Rb₃Sr₂PaO₆ (rubidium strontium protactinium oxide) (C2/m); r2SCAN meta-GGA; energy above the ground-state hull 0.0 meV per atom; energy of cohesion 5.23 eV per atom; volumetric mass density 5.53 g/cm³; formation energy per atom including spin-orbit coupling -2.797 eV per atom